[r2SCAN+rVV10] amorphous HfO2 film surface carrying 6.7 fluorine atoms per nm², ligand transfer F* + HBr → Br* + HF, which hands Br to a top Hf atom (originally bonded to 5 F and 1 O), 1.19 nm² cell (remark: one patch of a glass that a learned potential made; the surface is metastable, as it has a lower form): Br-Hf distance in the product between the atoms that were meant to bond = 3.41 Å